Computed values

Compound  Symmetry  Theory  Remark  ω_max(Γ) [cm⁻¹]
Ni2Cu5  C2/c  SevenNet-l3i5 (machine-learned potential)  without LO-TO splitting  270